Calculated properties

Within r²SCAN, Cu4AuGa (Pmmn) is found to have a states at the Fermi level of 0.29 per eV per atom.
Sr2Pd15Au2 (R-3m) was studied in r²SCAN, where its states at the Fermi level equals 1.04 per eV per atom.